First-principles data

optB88-vdW//rev-vdW-DF2 gives the reaction dmap* → CH3N(CH3)CH2C(CH3)O* + H* on Al/Ni-terminated NiAl(110) precovered with 6.4 O per nm² (0.94 nm² cell, dmap: 1-dimethylamino-2-propoxide) (remark: the same calculation in rev-vdW-DF2 missed its lab check on clean surfaces' barriers; the barrier may be too high, as the path starts above the reactants' lowest state; the surface itself rearranges; the search may have missed a lower arrangement of the layer) a transition-state energy relative to the adsorbed reactant of 1.44 eV and a ΔΔE_TS (covered − clean, each vs. gas phase) of -0.55 eV.

optB88-vdW//rev-vdW-DF2 gives the reaction Ir(CH2CHCH2)(CO)3* → Ir(CO)3* + CH2CHCH2* on Ir(111) precovered with 7.4 O per nm² (1.61 nm² cell) (remark: the same calculation in rev-vdW-DF2 missed its lab check on clean surfaces' barriers; a ligand is bound by another atom than usual; an adsorbed state may be short-lived; the barrier may be far too high, as the path may not begin at the reactant's lowest pose; a lower path, on which other bonds change too, may exist) a transition-state energy relative to the adsorbed reactant of 1.71 eV.

RPBE//rev-vdW-DF2 predicts that the reaction Cu(CF3C(O)CC(CF3)O)(hfac)* → Cu(hfac)* + CF3C(O)CC(CF3)O* on Al/Cu-terminated θ-CuAl2(101) (hfac: hexafluoroacetylacetonate) (remark: the surface itself rearranges) has a transition-state energy relative to the adsorbed reactant of 0.37 eV.

optB88-vdW//rev-vdW-DF2 predicts that the elementary step Mo((CH3)3CN)2(N(CH3)2)2(ads) → Mo(CH3C(CH2)(CH3)N)((CH3)3CN)(N(CH3)2)2(ads) + H(ads) on CO-precovered Mo(321) (5.4 CO nm⁻²) (1.67 nm² cell) (remark: the same calculation in rev-vdW-DF2 missed its lab check on clean surfaces' barriers) has a transition-state energy relative to the adsorbed reactant of 0.71 eV, an apparent activation barrier, referenced to the gas-phase reactant of -2.81 eV and a ΔΔE_TS (covered − clean, each vs. gas phase) of 1.24 eV.

RPBE//rev-vdW-DF2 predicts that Rh–acac bond scission in Rh(acac)(CO)2* yielding Rh(CO)2* + acac* on Rh(211) precovered by 11.2 H per nm² (1.78 nm² cell, acac: acetylacetonate) has a transition-state energy relative to the adsorbed reactant of 0.40 eV, an apparent activation barrier, referenced to the gas-phase reactant of 0.06 eV and a ΔΔE_TS (covered − clean, each vs. gas phase) of 1.35 eV.

RPBE//rev-vdW-DF2 predicts that CH3CH(CH3)OH* → CH3CH(CH3)O* + H* on Ru(0001) precovered with 11.8 F/nm² (1.02 nm² cell) has a transition-state energy relative to the adsorbed reactant of 2.21 eV, an apparent activation barrier, referenced to the gas-phase reactant of 1.78 eV and a ΔΔE_TS (covered − clean, each vs. gas phase) of 0.94 eV.

RPBE//rev-vdW-DF2 gives the reaction Si2Cl6* → 2 SiCl3* on Co/Si-terminated CoSi(100) precovered with 1.9 (Cp) per nm² (1.56 nm² cell) (remark: the barrier may be far too high, as the path may not begin at the reactant's lowest pose; the reactant is unbound in this method, so this means little) a transition-state energy relative to the adsorbed reactant of 2.09 eV.

rev-vdW-DF2 predicts that the reaction Ru(C6H6)(chd)* → Ru(C6H6)* + chd* on Al/Ru-terminated RuAl(110) (chd: 1,3-cyclohexadiene) (remark: this method missed its lab check; the path may rise further; only an estimate, as no saddle converged) has a transition-state energy relative to the adsorbed reactant of 1.39 eV and an apparent activation barrier, referenced to the gas-phase reactant of 0.28 eV.